Calculated properties

Within the Bethe-Salpeter equation for an X-ray absorption spectrum (on r2SCAN's bands), Sr2CeO4 (space group Pbam) (remark: at one of O's 2 sites) is found to have a cross-section at the first peak of the O K edge by the Bethe-Salpeter equation of 1.23 Mb.

Within the Bethe-Salpeter equation for an X-ray absorption spectrum (on r2SCAN's bands), tetragonal PbTiO3 (space group P4mm) (remark: at one of O's 2 sites) is found to have a cross-section at the first peak of the O K edge by the Bethe-Salpeter equation of 1.48 Mb.

Within the Bethe-Salpeter equation for an X-ray absorption spectrum (on r2SCAN's bands), Rb₂Zn₂O₃ (space group C2/m) (remark: at one of O's 2 sites) is found to have a cross-section at the first peak of the O K edge by the Bethe-Salpeter equation of 1.64 Mb.

LiAsF₆·3H₂O (space group P6₃mc) was studied in the Bethe-Salpeter equation for an X-ray absorption spectrum (on r2SCAN's bands), where its cross-section at the first peak of the O K edge by the Bethe-Salpeter equation equals 3.51 Mb.

Within the Bethe-Salpeter equation for an X-ray absorption spectrum (on r2SCAN's bands), BaY₂ZnO₅ (space group Pnma) (remark: at one of O's 3 sites) is found to have a cross-section at the first peak of the O K edge by the Bethe-Salpeter equation of 1.45 Mb.

orthorhombic CaTiO₃ (space group Pnma) was studied in the Bethe-Salpeter equation for an X-ray absorption spectrum (on r2SCAN's bands) (remark: at one of O's 2 sites), where its cross-section at the first peak of the O K edge by the Bethe-Salpeter equation equals 1.79 Mb.

CePa₂O₇ (space group Immm) was studied in the Bethe-Salpeter equation for an X-ray absorption spectrum (on r2SCAN's bands) (remark: at one of O's 3 sites), where its cross-section at the first peak of the O K edge by the Bethe-Salpeter equation equals 1.77 Mb.

AgTaWO6 (space group R3) was studied in the Bethe-Salpeter equation for an X-ray absorption spectrum (on r2SCAN's bands) (remark: at one of O's 2 sites), where its cross-section at the first peak of the O K edge by the Bethe-Salpeter equation equals 1.75 Mb.

Ca₃V₂O₈ (space group C2/m) was studied in the Bethe-Salpeter equation for an X-ray absorption spectrum (on r2SCAN's bands) (remark: at one of O's 3 sites), where its cross-section at the first peak of the O K edge by the Bethe-Salpeter equation equals 1.93 Mb.

sinoite (Si₂ON₂) was studied in the Bethe-Salpeter equation for an X-ray absorption spectrum (on r2SCAN's bands), where its cross-section at the first peak of the O K edge by the Bethe-Salpeter equation equals 3.09 Mb.

Within the Bethe-Salpeter equation for an X-ray absorption spectrum (on r2SCAN's bands), wolframite-type MgWO₄ (space group P2/c) (remark: at one of O's 2 sites) is found to have a cross-section at the first peak of the O K edge by the Bethe-Salpeter equation of 3.14 Mb.

Within the Bethe-Salpeter equation for an X-ray absorption spectrum (on r2SCAN's bands), Al₄SiO₈ (space group P1̄) (element: O, site: O13) (remark: at one of O's 24 sites) is found to have a cross-section at the first peak of the O K edge by the Bethe-Salpeter equation of 1.98 Mb.

Dy2Ti2O5S2 (space group I4/mmm) was studied in the Bethe-Salpeter equation for an X-ray absorption spectrum (on r2SCAN's bands) (remark: at one of O's 2 sites), where its cross-section at the first peak of the O K edge by the Bethe-Salpeter equation equals 1.57 Mb.

Within the Bethe-Salpeter equation for an X-ray absorption spectrum (on r2SCAN's bands), Mg₂Zr₅O₁₂ (space group P1̄) (remark: at one of O's 12 sites) is found to have a cross-section at the first peak of the O K edge by the Bethe-Salpeter equation of 1.65 Mb.

Sr2Zn(OH)6 (space group P21/c) (element: O, site: O3) was studied in the Bethe-Salpeter equation for an X-ray absorption spectrum (on r2SCAN's bands) (remark: at one of O's 3 sites), where its cross-section at the first peak of the O K edge by the Bethe-Salpeter equation equals 2.37 Mb.

Bi₂Si₃O₉ (space group P6₃/m) was studied in the Bethe-Salpeter equation for an X-ray absorption spectrum (on r2SCAN's bands) (remark: at one of O's 2 sites), where its cross-section at the first peak of the O K edge by the Bethe-Salpeter equation equals 1.45 Mb.

Within the Bethe-Salpeter equation for an X-ray absorption spectrum (on r2SCAN's bands), AlOF (space group Pnma) (remark: at one of O's 2 sites) is found to have a cross-section at the first peak of the O K edge by the Bethe-Salpeter equation of 1.86 Mb.

Within the Bethe-Salpeter equation for an X-ray absorption spectrum (on r2SCAN's bands), monazite-type YPO₄ (remark: at one of O's 4 sites) is found to have a cross-section at the first peak of the O K edge by the Bethe-Salpeter equation of 2.08 Mb.

Hg₂PO₃F (space group Ibam) was studied in the Bethe-Salpeter equation for an X-ray absorption spectrum (on r2SCAN's bands) (remark: at one of O's 2 sites), where its cross-section at the first peak of the O K edge by the Bethe-Salpeter equation equals 1.08 Mb.

Within the Bethe-Salpeter equation for an X-ray absorption spectrum (on r2SCAN's bands), ZrGe2O6 (space group P-31m) is found to have a cross-section at the first peak of the O K edge by the Bethe-Salpeter equation of 1.14 Mb.

Within the Bethe-Salpeter equation for an X-ray absorption spectrum (on r2SCAN's bands), Na2H4Te2O7 (space group P-1) (remark: at one of O's 7 sites) is found to have a cross-section at the first peak of the O K edge by the Bethe-Salpeter equation of 2.25 Mb.

Mg2Ge3O8 (space group C2/m) was studied in the Bethe-Salpeter equation for an X-ray absorption spectrum (on r2SCAN's bands) (remark: at one of O's 3 sites), where its cross-section at the first peak of the O K edge by the Bethe-Salpeter equation equals 2.29 Mb.

La₄Ti₃O₁₂ (space group R3̄) was studied in the Bethe-Salpeter equation for an X-ray absorption spectrum (on r2SCAN's bands) (remark: at one of O's 2 sites), where its cross-section at the first peak of the O K edge by the Bethe-Salpeter equation equals 1.07 Mb.

Within the Bethe-Salpeter equation for an X-ray absorption spectrum (on r2SCAN's bands), Ca₄YO(BO₃)₃ (space group Cm) is found to have a cross-section at the first peak of the O K edge by the Bethe-Salpeter equation of 1.97 Mb.

Within the Bethe-Salpeter equation for an X-ray absorption spectrum (on r2SCAN's bands), CrO₃ (space group Ama2) (remark: at one of O's 3 sites) is found to have a cross-section at the first peak of the O K edge by the Bethe-Salpeter equation of 2.13 Mb.

Within the Bethe-Salpeter equation for an X-ray absorption spectrum (on r2SCAN's bands), Sr₃Sc₄O₉ (space group R3) (remark: at one of O's 3 sites) is found to have a cross-section at the first peak of the O K edge by the Bethe-Salpeter equation of 1.45 Mb.

Within the Bethe-Salpeter equation for an X-ray absorption spectrum (on r2SCAN's bands), keatite SiO₂ (remark: at one of O's 3 sites) is found to have a cross-section at the first peak of the O K edge by the Bethe-Salpeter equation of 2.65 Mb.

Within the Bethe-Salpeter equation for an X-ray absorption spectrum (on r2SCAN's bands), alpha-Bi(SeO₃)Cl (remark: at one of O's 3 sites) is found to have a cross-section at the first peak of the O K edge by the Bethe-Salpeter equation of 1.81 Mb.

Within the Bethe-Salpeter equation for an X-ray absorption spectrum (on r2SCAN's bands), LuCuO₃ (space group Pnma) (element: O, site: O1) (remark: at one of O's 2 sites) is found to have a cross-section at the first peak of the O K edge by the Bethe-Salpeter equation of 2.24 Mb.

rhombohedral K₂Sn₂O₃ was studied in the Bethe-Salpeter equation for an X-ray absorption spectrum (on r2SCAN's bands), where its cross-section at the first peak of the O K edge by the Bethe-Salpeter equation equals 1.70 Mb.

Li₃AuO₃ (space group P4₂/mnm) was studied in the Bethe-Salpeter equation for an X-ray absorption spectrum (on r2SCAN's bands) (remark: at one of O's 2 sites), where its cross-section at the first peak of the O K edge by the Bethe-Salpeter equation equals 2.26 Mb.

Ba₄CaCu₂O₆(CO₃) (space group Amm2) (element: O, site: O6) was studied in the Bethe-Salpeter equation for an X-ray absorption spectrum (on r2SCAN's bands), where its cross-section at the first peak of the O K edge by the Bethe-Salpeter equation equals 1.65 Mb.